Pt4Re2N (P63/mmc), (0001) face
functional: r²SCAN
work function: 5.61 eV

Th4Ge3Bi (Cmcm), (010) face
functional: r²SCAN
remark: on (010), N next to Th, H to Bi and Th
r2SCAN E_act for NH3_ads dissociation: 2.02 eV
NH3 dissociation barrier starting from the gas-phase molecule at the r2SCAN level: 1.16 eV
NH3 dissociation TS energy (r2SCAN): 1.16 eV

RbCaVO4 (P21/m)
functional: r²SCAN
formation enthalpy: -2.82 eV per atom

Mo3Ta3N4 (P4mm)
functional: r²SCAN
density: 12.72 g/cm^3
energy above the convex hull of competing phases: 62 meV per atom
cohesion energy: 6.85 eV per atom
DOS(E_F): 0.30 per eV per atom